The (001) surface of YNiO3 [Pnma] (5.1 Å film) was studied in hybrid DFT (HSE06), where its IP equals 6.9 eV.
Ba2Zn2O2SeTe (11-20) [P3m1] (4.2 Å thin film) was studied in r2SCAN+D3(BJ)-ATM, where its IP equals 4.5 eV.
Within SCAN+rVV10, a neutral S-on-Se antisite (site 3 of 4) in a sheet of Sn3GeS4Se4 (36-atom cell) is found to have an IP of 6.3 eV.
The (110) surface of NaLi2Sb [Fm-3m] (7.2 Å film) was studied in r2SCAN+rVV10, where its IP equals 4.0 eV.